CoPt2Ni in No. 47 / revPBE / DOS near EF (about ±0.2 eV) 1.113 states/eV per atom / average Fermi velocity 3.256 10⁵ m/s / spin polarisation in the vicinity of the Fermi level -56.21 % / largest single-site spin moment (m_max) 1.931 μB
HfIr2NiSi4 in No. 6, (010)-plane biaxial strain: +1.6%, cell clamped out of plane / GGA-PBE / DOS near EF (about ±0.2 eV) 0.522 states/eV per atom / strain energy Es 7.320 meV/atom / average in-plane normal stress (+ tensile, − compressive) 4.825 GPa
delta-WN / GGA-PBE / DOS near EF (about ±0.2 eV) 0.530 states/eV per atom / average Fermi velocity 6.909 10⁵ m/s / polycrystalline shear modulus in the Voigt-Reuss-Hill approximation 165.3 GPa / E_VRH 432.5 GPa / C11 646.0 GPa / C12 189.5 GPa [experiment: WN (phase not stated): Young's modulus 390 GPa (single crystal)]
V2Se5 in No. 139, P = 6 GPa / r²SCAN+rVV10 (remark: doubtful: the k-mesh, or the interpolation on it, may be too coarse) / DOS near EF (about ±0.2 eV) 0.647 states/eV per atom
Cu3S2Se in No. 156, P = 3 GPa / GGA-PBE / DOS near EF (about ±0.2 eV) 0.772 states/eV per atom
Ti2SiTe6 in C2/m, +2% biaxial strain in the (001) plane / r²SCAN+rVV10 / DOS near EF (about ±0.2 eV) 0.386 states/eV per atom
ThNi2H2 in P6/mmm / MS2 / DOS near EF (about ±0.2 eV) 0.568 states/eV per atom
NbWO4 in No. 65, under biaxial strain of +1% in the (001) plane / LAK / DOS near EF (about ±0.2 eV) 0.486 states/eV per atom
ordered W0.25Mo0.75N in No. 10 / GGA-PBEsol / DOS near EF (about ±0.2 eV) 0.441 states/eV per atom
Sr2ZnReO6 in No. 225 / r²SCAN / DOS near EF (about ±0.2 eV) 0.403 states/eV per atom / spin polarisation in the vicinity of the Fermi level 99.97 % / largest single-site spin moment (m_max) 0.791 μB
MgAg2 in No. 63 / r²SCAN+D4 / DOS near EF (about ±0.2 eV) 0.303 states/eV per atom
Sc2AlGaP4 in P4/mmm / GGA-PBEsol / DOS near EF (about ±0.2 eV) 0.273 states/eV per atom
PtNiCu2Al4 in No. 25, [001]–[010] shear strain: +4.5% / r²SCAN / DOS near EF (about ±0.2 eV) 0.239 states/eV per atom
PdPb2 in I4/mcm, -1% biaxial strain in the (001) plane / GGA-PBEsol / DOS near EF (about ±0.2 eV) 0.486 states/eV per atom / strain energy Es 1.866 meV/atom / average in-plane normal stress (+ tensile, − compressive) -1.290 GPa
Cs2CrS2 in No. 72 / GGA-PBE / DOS near EF (about ±0.2 eV) 0.478 states/eV per atom / spin polarisation in the vicinity of the Fermi level 100 % / largest single-site spin moment (m_max) 3.991 μB
YFeCu in No. 74, under biaxial strain of +2% in the (001) plane / GGA-PBEsol / DOS near EF (about ±0.2 eV) 1.295 states/eV per atom / spin polarisation in the vicinity of the Fermi level -53.01 % / largest single-site spin moment (m_max) 1.865 μB
Ru2Pt in C2/m, +4.5% shear strain between [001] and [010] / r²SCAN / DOS near EF (about ±0.2 eV) 0.914 states/eV per atom / strain energy Es 12.10 meV/atom / tangential stress 6.103 GPa
WVP2Cl2 in No. 187 / DFT-LDA / DOS near EF (about ±0.2 eV) 0.740 states/eV per atom
RhCuAl2 in No. 123, in the NiCuAl2 lattice / AM05 / DOS near EF (about ±0.2 eV) 0.271 states/eV per atom / average Fermi velocity 7.445 10⁵ m/s
silver subfluoride (Ag2F) / PBE+SOC / DOS near EF (about ±0.2 eV) 0.128 states/eV per atom
ZrTi2Cd2Sn2 in No. 69 / DFT-LDA / DOS near EF (about ±0.2 eV) 0.742 states/eV per atom
delta-TiH2 in No. 225 / r²SCAN / DOS near EF (about ±0.2 eV) 0.557 states/eV per atom / average Fermi velocity 1.969 10⁵ m/s
MoPtSe4 in No. 12 / GFN1-xTB (tight binding) (remark: doubtful: it relaxed to a cell whose proportions differ from the given one's by over 8%) / DOS near EF (about ±0.2 eV) 0.790 states/eV per atom
KYCo2O6 in No. 123 / GGA-PBEsol / DOS near EF (about ±0.2 eV) 0.675 states/eV per atom / spin polarisation in the vicinity of the Fermi level -44.69 % / largest single-site spin moment (m_max) 1.365 μB